DFT results

gamma-Si$_2$GeN$_4$; PBE (remark: doubtful: it includes the strain energy of another functional's geometry); formation energy -0.7 eV/atom
monoclinic MnFeB$_8$ (P2/m), (110) surface plane, 10.0-Å-thick slab; r2SCAN (remark: doubtful); density of states within about 0.2 eV of the Fermi level 0.203 states/eV per atom